First-principles data

the gas-phase abstraction Pt(CH3)2(CO)2 + Cl → Pt(CH2)(CH3)(CO)2 + HCl was studied in PBE0-D3(BJ)//ωB97X-D3(BJ) (remark: the same calculation in ωB97M-V missed its lab check on activation energies; the saddle lies below the separated products), where its activation enthalpy at 298 K relative to the separated reactants on the doublet surface equals -47.9 kJ/mol. Within r²SCAN on HSE06 geometries, a scandium dopant on a hafnium site complexed with a copper interstitial (Sc_Hf–Cu_i) in monoclinic hafnium dioxide (charge -1, spin 1/2, about C1 symmetry, nucleus: Hf with 7 O at 2.03 to 2.28 Å, 4.35 Å from the atom with the most spin) (remark: this charge is never the stable one) is found to have a N↑ − N↓ in the atom's Voronoi cell of 0.021 electrons. Ru migration by the vacancy mechanism in HfC [Fm-3m] (on C's site, paired with a vacancy of C, rich limits set by the pure elements or spontaneous vacancies, ignoring other compounds) was studied in DFT (r2SCAN) (remark: this method missed its lab check; diffusion in real samples may be far faster), where its diffusion activation energy at the equilibrium vacancy concentration under Hf-rich conditions equals 2.30 eV and its diffusion activation energy at the equilibrium vacancy concentration under C-rich conditions equals 3.74 eV. Within HSE06 ΔSCF on r²SCAN+rVV10 geometries, an N atom (bonded to 2 H and C, and to Al of the surface) of intact adsorbed aniline on bare non-crystalline Al2O3 (coverage 0.90 per nm²) (remark: one small patch, and a learned potential made the glass) is found to have a binding energy Eb of the nitrogen 1s level with respect to the vacuum level of the surface without adsorbates (calibrated to one measured line) of 407.29 eV. A boron dopant on an indium site (B_In) in ZnInGaO4 (IGZO) [R3m] (ordered model, neutral, B relaxed off the site, like an interstitial beside a vacancy, 1e20 defects/cm³) was studied in r²SCAN + T-matrix and Boltzmann transport (remark: this method missed its lab check; the real, disordered material conducts heat much less well), where its ⟨τph-def⁻¹⟩ at 1.5 THz (IFC perturbation only) equals 11 ns⁻¹. Within RPBE, Ta substituting for Co at the coincidence interface of Si-terminated CoSi2(111) with N-terminated WC-type TaN(0001) (one solute atom per 0.86 nm², matched at 7:12 surface cells, rotated by 10.9°, TaN strained by -2.2% and -2.2%) (remark: not checked against measurements; an idealized interface, with no sites tried inside the TaN; may depend strongly on the coverage; a lower structure may exist; the clean interface may be only metastable; the solute relaxes over 1 Å off that site) is found to have a segregation energy from its most stable form, off the lattice sites beside an empty Co site, in bulk CoSi2 (negative if bound) (most stable site) of -2.97 eV. Ga on Si's site in TiSi [Pnma] (rich limits set by the pure elements or spontaneous vacancies, ignoring other compounds) was studied in RPBE on r²SCAN geometries (remark: not checked against measurements), where its solution energy of Ga under Ti-rich conditions, relative to bulk Ga equals -0.87 eV and its solution energy of Ga under Si-rich conditions, relative to bulk Ga equals 0.61 eV. Within detailed balance with unit sticking on r²SCAN+rVV10//rev-vdW-DF2, Al(N(CH3)2)2Cl adsorbed on Al-terminated D023-ZrAl3(110) (remark: the same calculation in rev-vdW-DF2 missed its lab check on binding energies) is found to have a log10(k_des/s⁻¹) at 200 °C of -13.3, a log10(k_des/s⁻¹) at 300 °C of -7.5 and a log10(k_des/s⁻¹) at 400 °C of -3.5. Within DFT (r2SCAN), an O atom (bonded to 2 In and 1 Ga; 3.32 Å from the defect) at an O vacancy holding one H (charge +1; as H on metal; the missing O was bonded to 3 Ga; nearest metals Ga at 1.9 Å, Ga at 1.9 Å, Ga at 2.6 Å, In at 3.2 Å and Ga at 3.3 Å) in amorphous In-Ga-O with In:Ga = 1:2 (remark: not checked against measurements; a learned potential made the glass; without the cell's charged background, about 0.2 eV higher per unit of positive charge; with the core hole its sign may differ) is found to have an initial-state O 1s binding energy relative to the average for oxygen in the defect-free film of -0.71 eV and an initial-state O 1s core-level shift (CLS) from the same atom's binding energy in the pristine structure of -0.17 eV. Within ωB97M-V//ωB97X-D3(BJ), the reactant complex (RC) of the oxidative addition Pt(CH3)2(CO)(g) + CH3OH(g) → PtH(CH3O)(CH3)2(CO)(g) (singlet) (remark: not checked against measurements) is found to have an enthalpy relative to the separated reactants at 298 K of -73.8 kJ/mol. initially clean Rh(111) after adsorption of 8.0 Br atoms per nm² (0.75 nm² cell) was studied in r²SCAN+rVV10 (remark: r2SCAN+rVV10's magnetism here may be an artefact), where its mean Bader charge of added Br bonded to 2 Rh equals -0.28 e and its mean bonded Br-Rh interatomic distance, added Br attached to 2 Rh equals 2.518 Å. the reactant complex of the gas-phase oxidative addition Rh(C2H4)(acac) + HF → RhH(C2H4)(acac)F (singlet; acac: acetylacetonate) was studied in r²SCAN-D4//ωB97X-D3(BJ) (remark: not checked against measurements), where its enthalpy relative to the separated reactants at 298 K equals -63.9 kJ/mol. an unsupported (100) nanosheet comprising 6 cationic layers of antipolar Pbca-Hf0.5Zr0.5O2 (indexed on a 10.0 × 5.2 × 5.1 Å cell, Hf and Zr in alternate planes, with 1 HCl taken up on each face per 27 Å² cell) was studied in one-shot HSE06 on r²SCAN+rVV10 orbitals and geometries (remark: not checked against measurements), where its surface energy per unit area (mean of both faces, relative to the crystal and free HCl at 0 K) equals 0.72 J/m^2, its energy above the monoclinic bulk (space group P21/c), with HCl referenced to the free molecule at 0 K equals 254.4 meV per cation and its energy of the parent bulk crystal relative to the bulk monoclinic (P21/c) phase equals 54.8 meV per cation. Within RPBE//rev-vdW-DF2, CH2CN on the Al/Ru-terminated (110) surface of RuAl (remark: the same calculation in rev-vdW-DF2 missed its lab check) is found to have a formation energy E_f with respect to gaseous CH4, NH3 and H2 of 3.41 eV. A Zn atom (bonded to 4 O at 1.94 to 1.99 Å) in amorphous In-Zn-O with In:Zn = 1:3 (defect-free, quenched sample 6) was studied in HSE06 on r²SCAN geometries (remark: such values missed their lab check; a learned potential made the glass), where its nuclear quadrupole coupling constant C_Q of ⁶⁷Zn equals -12.5 MHz. The reaction O(surface) + 1/2 S2(g) → S(surface) + 1/2 O2(g) on initially clean monoclinic WO3(001) with 1.8 O atoms per nm² replaced by S (1.08 nm² cell) was studied in rev-vdW-DF2//r²SCAN+rVV10 (remark: not checked against measurements), where its mean energy of reaction for building up this coverage from zero equals 1.74 eV.